{"formula": "Hf2Si2O5N2 in the amorphous state", "case": "reaction Hf-O + H2 → Hf-H + H-O of one molecule with one Hf-O bond, at one 1.96 Å bond picked for a low transition state, with the attacked Hf bonded to 4 O and 2 N, and the leaving O to 1 Si and 1 Hf at an angle of 131° to the bond, before the molecule comes", "xc": "r2SCAN+rVV10", "remark": "a learned potential made the glass", "Bader atomic charge Q of the attacked hafnium centre [e]": 2.53, "QTAIM charge of the leaving O atom [e]": -1.45}